Calculated properties

Q: What does r2SCAN+rVV10 give for Cs4NiPdO4 in C2/m, No. 12?
A: The rigidity modulus is 28 GPa and the Young's modulus E is 74 GPa.

Task: estimate the r²SCAN result for Ru2FeGa in Fm-3m, No. 225.
Answer: ρ 10.32 g cm⁻³, energy relative to competing phases -43 meV atom⁻¹, cohesive energy per atom 5.25 eV atom⁻¹ and density of states at the Fermi energy 0.65 per eV per atom

Q: What does r²SCAN give for CsZrF5 in Imma, No. 74?
A: The V/N is 20.0 Å3/atom.

Task: estimate the r²SCAN result for LiVI3 in R3c, No. 161.
Answer: ρ 4.83 g cm⁻³, energy relative to competing phases 72 meV atom⁻¹ and cohesive energy per atom 3.01 eV atom⁻¹

Task: estimate the HSE06 result for Cs3Sn2I3Cl4 in I4/mmm, No. 139.
Answer: ΔEf -1.42 eV atom⁻¹

Q: What does r2SCAN+U give for BaNiOF2 in P4/mmm, No. 123?
A: The ρ is 6.14 g cm⁻³ and the energy relative to competing phases is 213 meV atom⁻¹.

Task: estimate the PBE+U result for CmBO3 in Pnma, No. 62 (remark: without LO-TO splitting).
Answer: highest Γ-point phonon frequency 1354 1/cm

Q: What does r²SCAN give for B2 LuAu?
A: The ΔEf is -0.92 eV atom⁻¹.

Task: estimate the r2SCAN+U result for MgV2O3 in Immm, No. 71.
Answer: max. atomic moment 2.19 Bohr magnetons, magnetisation μ0M 0.00 T and min(E_non-FM) − EFM -273 meV per magnetic atom

Q: What does r2SCAN+U give for zinc-blende CoO in F-43m, No. 216?
A: The ρ is 5.25 g cm⁻³ and the energy relative to competing phases is -69 meV atom⁻¹.
In the lab, CoO (fcc, Fm-3m) shows a density of 6.45 g/cm³.

Q: What does r²SCAN give for HfMnFeAl in F-43m (remark: the magnetic order is undecided)?
A: The max. atomic moment is 3.41 Bohr magnetons, the magnetisation μ0M is 0.79 T and the absolute spin polarisation at the Fermi level is 37 %.

Task: estimate the r2SCAN+U result for Ba2Ni3F15 in P1, No. 1.
Answer: V/N 13.1 Å3/atom

Task: estimate the HSE06 result for LaAlCO in P4/nmm, No. 129.
Answer: theoretical band gap 1.88 eV

Task: estimate the r²SCAN result for TiAg in P4/mmm, No. 123.
Answer: magnetic moment per atom 0.00 μB per atom

Q: What does r²SCAN give for PrNiTeO6 in Pna21?
A: The ρ is 6.51 g cm⁻³ and the energy relative to competing phases is 81 meV atom⁻¹.

Q: What does r²SCAN give for a (2 1 1)-oriented surface of tetragonal Mo2B in I4/mcm, No. 140?
A: The surface energy is 3.08 J m-2.